Computed values

When Sm16AsS15 (space group Im-3m) is calculated with DFT (PBEsol), the energy to lift an f electron into the empty bands, in the Hubbard-I limit is 6.2 eV.
We ran DFT (PBEsol) on Rb3SmSb2 (space group Ibam) and found that its energy to lift an f electron into the empty bands, in the Hubbard-I limit is 6.0 eV.
We ran DFT (PBEsol) on Na3TmSb2 (space group Ia-3) and found that its energy to lift an f electron into the empty bands, in the Hubbard-I limit is 6.0 eV.